PET-OMat-S (machine-learned potential) gives the (001) surface of Mn3Co2 [C2/m] (11.6 Å film) a surface energy of 2.9 J/m2.
DFT-LDA gives the (001) surface of TiGa [I41/amd] (4.8 Å film) (remark: doubtful: it includes the strain energy of another functional's geometry) a surface energy of 1.6 J/m2.
DFT (PBEsol) gives the (101) surface of Rh4Pt5Zn [P4/mmm] (5.4 Å film) a surface energy of 2.3 J/m2.
WC gives the (1 0 0) surface plane of monoclinic NbPd intermetallic [C2/m] (18.1 Å thick) (remark: doubtful: it includes the strain energy of another functional's geometry) a surface energy of 2.0 J/m2.
DFT-LDA gives the (0 1 0) surface plane of orthorhombic FePt3Ni4 intermetallic [Immm] (3.7 Å thick) (remark: doubtful: it includes the strain energy of another functional's geometry) a surface energy of 2.9 J/m2.
PBEsol+D3(BJ) gives monoclinic Ga2AlP2Sb (0 1 0) [Cm] (4.0 Å thick) (remark: doubtful: it includes the strain energy of another functional's geometry) a surface energy of 0.9 J/m2.
PET-OMat-S (machine-learned potential) predicts that the (0 1 0) surface plane of monoclinic tantalum selenide (Ta2Se3) [P21/m] (6.7 Å thick) has a surface energy of 0.7 J/m2.
HSE06 hybrid DFT predicts that the (1 0 0) surface plane of tetragonal strontium cobalt platinum oxide (Sr2CoPtO6) [I4/m] (10.5 Å thick) (remark: doubtful: it includes the strain energy of another functional's geometry) has a surface energy of 0.8 J/m2.